Within r2SCAN + harmonic transition-state theory, Ar migration by the interstitial mechanism in RuO2 (P42/mnm) (in the slowest direction, within the (001) plane) (remark: not checked against measurements; run without spin, though r2SCAN would give the crystal moments; the small cell strains the interstitial, raising its energy; most of the impurity would be trapped at vacancies, so a measured diffusivity would be lower; reaching this path from the most stable site may cost more) is found to have a log10 of the diffusion coefficient in m²/s at 100 °C of -26.1, a log10 of the diffusion coefficient in m²/s at 400 °C of -17.6, a log10 of the diffusion coefficient in m²/s at 800 °C of -13.7, an activation energy for diffusion from the Arrhenius slope at 400 °C of 1.41 eV and a log10 of the diffusion pre-exponential factor D_0 (m²/s) at 400 °C of -7.1.